orthorhombic Y2Mo3O12 [Pbcn], (100) surface by DFT-r2SCAN -> γ$_{surf}$ 0.38 J/m2
tetragonal W$_2$Ta$_5$C$_5$ [I4/mmm, No. 139], (001) facet, slab: large by DFT-r2SCAN -> meta-GGA (r2SCAN) adsorption energy for *H -0.42 eV
KZr2O2N [P63/mmc] by DFT-r2SCAN -> mass per unit volume 5.49 g/cm3, energy relative to competing phases 60 meV/atom, E$_{coh}$ 6.25 eV/atom, D(E$_F$) 0.24 per eV per atom
orthorhombic W$_{10}$Ge$_{10}$Si$_9$ [Amm2, No. 38] by DFT-r2SCAN -> mass per unit volume 10.73 g/cm3, energy relative to competing phases 55 meV/atom, E$_{coh}$ 5.63 eV/atom, D(E$_F$) 0.14 per eV per atom